Crystal & Case & Theory & Remark & Result \\
\hline
isolated neutral V–Sb atom pair & lowest electronic state found, relative to the separated-atom limit & scalar-relativistic PBE0 & not checked against measurements & pair interaction energy at an interatomic distance of 2 Å 0.474 eV; pair interaction energy at an interatomic distance of 2.2 Å -1.255 eV; pair interaction energy at an interatomic distance of 2.4 Å -1.852 eV \\
zinc-blende AlP & antimony replacing phosphorus & r²SCAN & - & number of unpaired spins in charge state +1 1; number of unpaired spins in charge state 0 0.0; local magnetic moment on the Sb atom in charge state +1, within its PAW sphere 0.14 μB \\
perovskite modification of CaTiO$_3$ & (001) film biaxially strained by -2%, Pm structure & r²SCAN+rVV10 & not checked against measurements & effective CN of Ti atoms 5.8; maximum displacement of titanium atoms from their ideal sites 0.09 Å; maximum displacement of oxygen atoms from their ideal sites 0.47 Å \\
the reaction SiHOC(CH3)(CHC(CH3)(O))* → SiOC(CH3)(CHC(CH3)(O))* + H* on Si-terminated IrSi(011) (axes b < a < c) & - & r²SCAN+rVV10//rev-vdW-DF2 & the same calculation in rev-vdW-DF2 missed its lab check & intrinsic activation energy of the surface step, from the adsorbed reactant 0.94 eV \\
InGaZnO$_4$ (amorphous) & O atom (bonded to 2 In, 1 Ga and 1 Zn at 1.96 to 2.40 Å), melt-quench model no. 6, without defects & HSE06 on r²SCAN geometries & such values missed their lab check; a learned potential made the glass & ¹⁷O quadrupolar coupling constant C_Q 2.93 MHz \\
surface reaction RhO(acac)(ads) → Rh(acac)(ads) + O(ads) on Rh(211) & acac: acetylacetonate & rev-vdW-DF2 & - & rhodium-oxygen distance in the activated complex (bond being broken) 2.85 Å; magnitude of the imaginary vibrational wavenumber at the saddle point, slab kept rigid 166 1/cm; net Bader charge of the adsorbate at the transition state -1.03 e; ZPE correction to E$_a$,fwd -0.01 eV \\
isolated slab with 5 metal-atom layers built from bulk ferroelectric Pca21 ZrO$_2$ in the (111) orientation & polar along c, each face carrying 3 H$_2$O per 46 Å² surface cell & r²SCAN on r²SCAN+rVV10 geometries & the same calculation in r2SCAN+rVV10 missed its lab check; includes the effect of the field from its faces' net charge & adsorption energy per H$_2$O relative to the bare film (negative if favorable) -1.250 eV \\
gaseous ZnEtPh⁺ & doublet, cation of: ethyl(phenyl)zinc & ωB97X-D3(BJ) & - & zero-point vibrational energy 4.170 eV \\